Calculated properties

Crystal; Space group; System; Theory; Remark; γ_surf [J/m²]; measured
TiNb(1 1 0) surface; #141; 4.6 Å film; MACE-MPA-0 (machine-learned potential); -; 1.76; -
NaCl-type HoBi(0 0 1) surface; -; 6.3 Å film; PET-OMat-S (machine-learned potential); -; 0.46; -
rock-salt SrS(1 1 0) surface; -; 4.2 Å film; revPBE+D3(BJ); -; 0.97; -
HfTaC2; R-3m; (11-20) surface, 8.0 Å film; r²SCAN; -; 3.64; -
Li₂Zn(112̄0) surface; #160; 10.0 Å film; PBE+D4; -; 0.51; -
KAgSb2S4; C2; (100) surface, 17.1 Å film; r²SCAN; -; 0.07; -
arsenopyrite-type RuSbTe; P21/c; (001) surface, 9.1 Å film; GGA-PBEsol; -; 1.00; -
YSc₂InN₄(1 0 0) surface; #119; 6.9 Å film; CHGNet 0.3.0+D3(BJ) (machine-learned potential); -; 0.92; -
ordered Hf₀.₅Zr₀.₅O₂(1 0 0) surface; #59; 3.5 Å film; SevenNet-l3i5 (machine-learned potential); -; 0.81; -
ordered ZnS₀.₅Te₀.₅(112̄0) surface; #160; 8.1 Å film; GGA-PBEsol; -; 0.27; -
ZrGaH₃(0 0 1) surface; #63; 8.2 Å film; GGA-PBEsol; doubtful: the cell's symmetry or starting geometry may have kept it from a lower structure; 0.83; -
bcc In(1 1 0) surface; -; 7.9 Å film; PW91; doubtful: it includes the strain energy of another functional's geometry; 0.21; In (I4/mmm): mean surface energy = 0.674 J/m² (high temperature, near melting point)
ordered ZnS₀.₇₅Se₀.₂₅(0 1 0) surface; #8; 5.9 Å film; GGA-PBE; -; 0.42; -
Mn₂CoNiP₂(0 1 0) surface; #11; 6.8 Å film; GGA-PBEsol; -; 2.34; -
ordered Al₀.₅Ga₀.₅As(0 1 0) surface; #8; 4.0 Å film; rSCAN; doubtful: it includes the strain energy of another functional's geometry; 0.60; -
BaSr2O3; P-3m1; (10-10) surface, 12.8 Å film; MACE-MPA-0 (machine-learned potential); -; 1.17; -
Na2HgSn; F-43m; (110) surface, 7.6 Å film; GGA-PBEsol; -; 0.39; -
CoNiGeSi(0 1 0) surface; #11; 9.7 Å film; GGA-PBE; -; 1.73; -
orthorhombic tridymite (SiO2); C2221; (110) surface, 13.1 Å film; MACE-MPA-0 (machine-learned potential); -; 1.69; SiO2 (phase not stated): mean surface energy = 0.287 J/m² (surface free energy in vacuo)
Al; Fm-3m; (001) surface, 6.0 Å film; GGA-PBE; -; 0.94; Al (Fm-3m): mean surface energy = 1.14 J/m² (in ultra high vacuum or helium)
diaspore (HAlO₂); -; (0 1 0) surface plane, 7.1 Å film; GGA-PBE; doubtful: it includes the strain energy of another functional's geometry; 1.69; HAlO2 (boehmite, Cmcm): mean surface energy = 0.5 J/m² (surface enthalpy)
zinc-blende BAs(1 1 0) surface; -; 15.2 Å film; GGA-PBEsol; -; 1.70; -
YRu2Si2; I4/mmm; (100) surface, 6.2 Å film; r²SCAN; doubtful: it includes the strain energy of another functional's geometry; 2.38; -
Ga4AlP5; R3m; (11-20) surface, 7.6 Å film; PET-OMat-S (machine-learned potential); -; 0.77; -